Simulation summary

bare Ru(0001), surface Ru atom (bonded to 9 Ru, and to 2 C of the adsorbate; 0.2 Å above the adsorbate-free surface's top heavy atom) beside the adsorbed product of the step Ru(dmbd)(CO)3 → Ru(dmbd)(CO)2* + CO* (dmbd = 2,3-dimethylbutadiene), coverage 0.99 per nm² by RPBE ΔSCF on r2SCAN+rVV10 geometries (remark: its lab check passed, but had no case like this; the product may have lower forms) => BE(Ru 3d5/2) relative to the Fermi edge with single-line experimental calibration 279.76 eV, Ru 3d5/2 binding energy shift relative to the substrate peak -0.24 eV